First-principles data

* LuVPO (Pmma): hybrid DFT (HSE06) maximum first-shell bond length around lutetium 2.103 Å
* Lu2RhCuGe4 (Amm2), -1% uniaxial strain along [010]: DFT (r2SCAN) maximum first-shell bond length around lutetium 3.440 Å, average transverse strain 0.308 %
* Lu<sub>2</sub>O<sub>3</sub> (Cmcm), biaxially strained by -2% in the (010) plane: DFT (r2SCAN) maximum first-shell bond length around lutetium 2.629 Å, ε<sub>zz</sub> (z normal to the (010) plane) 1.431 %
* Lu<sub>2</sub>Cr<sub>2</sub>C<sub>3</sub> (C2/m), biaxially strained by -0.8% in the (100) plane: DFT (r2SCAN) maximum first-shell bond length around lutetium 2.524 Å, ε<sub>zz</sub> (z normal to the (100) plane) 0.839 %